{"formula": "antipolar orthorhombic (Pbca) HfO₂ doped with 6.25 cat.% Mn, charge-compensated by oxygen vacancies on 3.12% of the O sites", "case": "stress-free, one quasi-random Hf30Mn2O62 cell", "xc": "LDA", "remark": "not checked against measurements", "relative energy with respect to the ferroelectric Pca2_1 phase [meV per formula unit]": -16.1}
{"formula": "antipolar orthorhombic (Pbca) ZrO2 with La on 3.12% of the cation sites, Y on 3.12% of the cation sites and compensating vacancies on 1.56% of the O sites", "case": "stress-free, one quasi-random Zr30LaYO63 cell", "xc": "GGA-PBEsol", "remark": "not checked against measurements", "relative energy with respect to the ferroelectric Pca2_1 phase [meV per formula unit]": -9.5}
{"formula": "Ge-substituted Hf₀.₅Zr₀.₅O₂ with the tetragonal P42/nmc structure and an Ge cation fraction of 9.38%", "case": "stress-free, one quasi-random Zr15Hf14Ge3O64 cell", "xc": "HSE06 on r2SCAN+rVV10 geometries", "remark": "the same calculation in r2SCAN+rVV10 missed its lab check", "relative energy with respect to the ferroelectric Pca2_1 phase [meV per formula unit]": -18.9}
{"formula": "La,Ga-codoped t-Hf₀.₅Zr₀.₅O₂ (P42/nmc) with 6.25% La and 6.25% Ga on the cation sublattice and 3.12% of O sites vacant for charge compensation", "case": "stress-free, one quasi-random Hf14Zr14La2Ga2O62 cell", "xc": "LDA", "remark": "the same calculation in r2SCAN+rVV10 missed its lab check", "relative energy with respect to the ferroelectric Pca2_1 phase [meV per formula unit]": -31.8}
{"formula": "Sn-doped monoclinic Hf₀.₅Zr₀.₅O₂ (P21/c) with 18.8% of cation sites substituted", "case": "stress-free, one quasi-random Hf13Zr13Sn6O64 cell", "xc": "r2SCAN+rVV10", "remark": "not checked against measurements", "relative energy with respect to the ferroelectric Pca2_1 phase [meV per formula unit]": -25.4}
{"formula": "P42/nmc tetragonal ZrO₂, Gd on 12.5% of cation sites, compensating O vacancies on 3.12% of O sites", "case": "stress-free, one quasi-random Zr28Gd4O62 cell", "xc": "r²SCAN", "remark": "the same calculation in r2SCAN+rVV10 missed its lab check; a more distorted form of the stress-free polar phase is lower", "relative energy with respect to the ferroelectric Pca2_1 phase [meV per formula unit]": -45.1}
{"formula": "ZrO₂:La,Ce (antipolar Pbca, La = 6.25% of cations, Ce = 3.12% of cations, compensating V_O = 1.56% of O sites)", "case": "stress-free, one quasi-random Zr29La2CeO63 cell", "xc": "r2SCAN+rVV10", "remark": "not checked against measurements", "relative energy with respect to the ferroelectric Pca2_1 phase [meV per formula unit]": -5.2}
{"formula": "antipolar orthorhombic (Pbca) HfO₂ doped with 6.25 cat.% Co, charge-compensated by oxygen vacancies on 3.12% of the O sites", "case": "stress-free, one quasi-random Hf30Co2O62 cell", "xc": "r2SCAN+rVV10", "remark": "not checked against measurements", "relative energy with respect to the ferroelectric Pca2_1 phase [meV per formula unit]": -16.9}